Computed values

an isolated Ru adatom on Cu(111) with 25% W in the top layer was studied in RPBE (remark: the same calculation in r2SCAN+rVV10 missed its lab check on metal adatoms; the adatom is metastable, as it's lower once it enters or rearranges the surface; the added element's arrangement is assumed), where its ΔE_ads from the free atom (negative = exothermic) equals -5.034 eV.
Within PBEsol, a single Rh adatom on 0.25 ML I/Rh(111) (remark: the same calculation in r2SCAN+rVV10 missed its lab check on metal adatoms; the added element's arrangement is assumed) is found to have a ΔE_ads from the free atom (negative = exothermic) of -5.435 eV.
a single Mo adatom on bare NiAl(110) was studied in RPBE (remark: the same calculation in r2SCAN+rVV10 missed its lab check on metal adatoms; functionals disagree on its spin), where its ΔE_ads from the free atom (negative = exothermic) equals -2.529 eV.
Within RPBE, a single Cu adatom on one layer of pseudomorphic Ti on Ta(110) (remark: the same calculation in r2SCAN+rVV10 missed its lab check on metal adatoms; the added element's arrangement is assumed) is found to have a ΔE_ads from the free atom (negative = exothermic) of -3.030 eV.
Within r²SCAN+rVV10, a lone manganese adatom on otherwise adsorbate-free β-Mo2N(001) (remark: this method missed its lab check on metal adatoms; the slab's magnetism may be an artefact) is found to have a ΔE_ads from the free atom (negative = exothermic) of -2.849 eV.
a single Mo adatom on the Mo_0.75Ge_0.25 surface alloy on Mo(110) (alloyed in the top layer only) was studied in PBEsol (remark: the same calculation in r2SCAN+rVV10 missed its lab check on metal adatoms; the added element's arrangement is assumed), where its ΔE_ads from the free atom (negative = exothermic) equals -5.205 eV.
B/Ir(111) (single adatom) was studied in RPBE (remark: not checked against measurements), where its ΔE_ads from the free atom (negative = exothermic) equals -6.098 eV.
Rh/W(211) (single adatom) was studied in r²SCAN+rVV10 (remark: this method missed its lab check on metal adatoms; the program warned about an electronic state; the slab's magnetism may be an artefact), where its ΔE_ads from the free atom (negative = exothermic) equals -6.454 eV.
Within PBEsol, a single Co adatom on Ag(1 ML, pseudomorphic)/Ru(0001) (remark: the same calculation in r2SCAN+rVV10 missed its lab check on metal adatoms; the added element's arrangement is assumed) is found to have a ΔE_ads from the free atom (negative = exothermic) of -2.850 eV.
a single In adatom on H-terminated Si(111) (one H per surface Si atom) was studied in r²SCAN+rVV10 (remark: this method missed its lab check on metal adatoms; a lower site between the capping atoms may have been missed), where its ΔE_ads from the free atom (negative = exothermic) equals -0.760 eV.
a single Sb adatom on monolayer MoS2 was studied in r²SCAN+rVV10 (remark: not checked against measurements), where its ΔE_ads from the free atom (negative = exothermic) equals -0.278 eV.
a single N adatom on Ag(111) was studied in r²SCAN+rVV10 (remark: not checked against measurements), where its ΔE_ads from the free atom (negative = exothermic) equals -1.705 eV.
Within HSE06+D3(BJ)//r²SCAN+rVV10, a single H adatom on monolayer WSe2 (remark: not checked against measurements) is found to have a ΔE_ads from the free atom (negative = exothermic) of -0.918 eV.
Within RPBE, a single Co self-adatom on Co(0001) under 1.5% biaxial tension (remark: the same calculation in r2SCAN+rVV10 missed its lab check on metal adatoms) is found to have a ΔE_ads from the free atom (negative = exothermic) of -3.396 eV.
Within r²SCAN+rVV10, a single Pt adatom atop a coherently strained Ag monolayer on Pt(111) (remark: this method missed its lab check on metal adatoms; the slab's magnetism may be an artefact; the added element's arrangement is assumed) is found to have a ΔE_ads from the free atom (negative = exothermic) of -4.025 eV.
Within r²SCAN+rVV10, a single Ag adatom on Pd(111) (remark: this method missed its lab check on metal adatoms; the slab's magnetism may be an artefact) is found to have a ΔE_ads from the free atom (negative = exothermic) of -2.821 eV.
Within RPBE, a single O atom adsorbed on the bare (001) surface of W2N in the tetragonal β-Mo2N structure (remark: not checked against measurements; the surface is metastable, as it has a lower form) is found to have a ΔE_ads from the free atom (negative = exothermic) of -6.260 eV.
Mo/Nb(110) (single adatom) was studied in PBEsol (remark: the same calculation in r2SCAN+rVV10 missed its lab check on metal adatoms), where its ΔE_ads from the free atom (negative = exothermic) equals -5.394 eV.